Simulation summary

Task: estimate the r²SCAN+rVV10 result for the reaction Hf-O + HCl → Hf-Cl + H-O of one molecule with one Hf-O bond in vitreous Hf$_{2}$Si$_{2}$O$_{5}$N$_{2}$ (at one 2.24 Å bond picked for a low transition state, with the attacked Hf bonded to 3 O and 2 N, and the leaving O to 1 Si and 2 Hf at angles of 110° and 112° to the bond, in the product) (remark: a learned potential made the glass; other bonds change too; the molecule falls apart with no barrier; the attacked bond doesn't fully break).
Answer: Hf–O distance (attacked atom to leaving atom) 2.34 Å, distance between the attacked Hf and the Cl of the molecule 2.59 Å, distance of the transferred hydrogen atom from the molecule's chlorine atom 2.38 Å and distance of the transferred hydrogen atom from the leaving oxygen atom 0.98 Å